compound & symmetry & theory & remark & result \\
\hline
monoclinic Bi$_{2}$Ba$_{2}$O$_{2}$Te$_{2}$S & C2/m, No. 12 & MS0 & doubtful & hole effective mass m$_{h}$* harmonically averaged over directions 0.391 m_e \\
monoclinic Hg$_{3}$SbI$_{3}$ & Pm, No. 6 & mTASK & - & hole effective mass m$_{h}$* harmonically averaged over directions 0.114 m_e \\
monoclinic HgPO2I & P2_1/m & r2SCAN+rVV10 & doubtful & hole effective mass m$_{h}$* harmonically averaged over directions 1.177 m_e \\
cubic ZrBa$_{6}$Se$_{8}$ & Fm-3m, No. 225 & r²SCAN & - & hole effective mass m$_{h}$* harmonically averaged over directions 0.719 m_e \\
hexagonal PdCaO$_{3}$ & P6$_{3}$22, No. 182 & GGA-PBEsol & doubtful & hole effective mass m$_{h}$* harmonically averaged over directions 2.896 m_e \\
orthorhombic AlGaCaS$_{4}$ & Cmcm, No. 63 & GGA-PBEsol & doubtful & hole effective mass m$_{h}$* harmonically averaged over directions 1.319 m_e \\
orthorhombic SnSrLi$_{2}$Te$_{2}$Se$_{2}$ & Fmm2, No. 42 & GGA-PBEsol & - & hole effective mass m$_{h}$* harmonically averaged over directions 0.514 m_e; Hill-averaged shear modulus G$_{H}$ 13.31 GPa; Hill-averaged Young's modulus 34.12 GPa; maximum zone-centre phonon frequency ω$_{max}$ of the modelled cell 321.9 cm-1; mixing energy relative to Li$_{2}$SrSnSe$_{4}$ and Li$_{2}$SrSnTe$_{4}$ in the I-42m structure 12.02 meV per atom; Poisson's ratio from the Hill-averaged bulk and shear moduli 0.281 \\
tetragonal K$_{2}$RbNaOI$_{2}$ & I4mm, No. 107 & r2SCAN+D3(BJ) & doubtful & hole effective mass m$_{h}$* harmonically averaged over directions 1.693 m_e \\